Calculated properties

Formula	Space group	Case	Method	Calculated bandgap [eV]	experiment
ordered Zr0.8Ti0.2N(110) surface	I4/m, tetragonal	5.0 Å film	HSE03	0.00	-
BaZrO3	R-3c	-	HISS	5.55	BaZrO3 (cubic perovskite, Pm-3m): band gap = 5.3 eV
Ag2Cu3(101) surface	P4/mmm, tetragonal	8.3 Å film	GGA-PBEsol	0.00	-
LiBaBi(11-20) surface	P63/mmc, hexagonal	7.5 Å film	HSE	0.44	-
CrAsTe	Pca21	(100) surface, 12.6 Å film	HSE12	0.77	-
ZrPdIn2(110) surface	P4/mmm, tetragonal	4.5 Å film	MVS	0.00	-
silver aluminium oxide(110) surface	I-42d, tetragonal	5.2 Å film	HSE	2.87	bulk AgAlO2 (orthorhombic β, Pna21): band gap = 2.95 eV
CoGa3(100) surface	P42/mnm, tetragonal	9.3 Å film	GGA-PBEsol	0.00	bulk CoGa3 (tetragonal, P42/mnm): band gap = 0 eV (a metal, no gap)